DFT results

formula & symmetry & case & method & remark & result \\
\hline
Co$_2$Sb$_3$(10-11) surface & R-3c & slab thickness = 7.9 Å & HSE & - & vacuum work function 4.68 eV \\
La$_2$Au$_3$ZnGa$_4$ & P-4m2 & neutral Vac$_{\mathrm{Au}}$ (4-fold site), 30 atoms per supercell & r²SCAN & - & electronic DOS in a window of about ±0.4 eV centered on the Fermi energy 0.460 states/eV per atom \\
Y$_3$NiZn$_2$Al$_3$ & P-62m & neutral He$_{\mathrm{i}}$, 27 atoms per supercell & BEEF-vdW & - & electronic DOS in a window of about ±0.4 eV centered on the Fermi energy 0.605 states/eV per atom \\
InSnSb & P3m1 & - & MACE-MPA-0 (machine-learned potential) & - & average volume per atom 30.1 Å³ per atom \\
FrLuS$_2$ & R-3m & - & HISS & - & elastic tensor component C$_{44}$ 27.13 GPa; Poisson's ratio (Voigt–Reuss–Hill average) 0.243; polycrystalline longitudinal elastic wave velocity v$_l$ 3.625 km/s; transverse elastic wave velocity in the polycrystal 2.112 km/s; Debye temperature Θ$_D$ from the average sound velocity 228.4 K \\
Nb$_5$Mo$_4$ & I4/mmm & - & HSE & - & computed E$_g$ 0.00 eV \\
La$_2$RuSi & R3m & - & r²SCAN & doubtful: the average over energy may be far from the value at the Fermi level itself, and can even change the other way & electronic DOS in a window of about ±0.4 eV centered on the Fermi energy 0.994 states/eV per atom \\
HgZn$_4$S$_2$Te$_3$ & R3m & - & GGA-PBEsol & without LO-TO splitting & top zone-centre optical mode 318 cm^-1 \\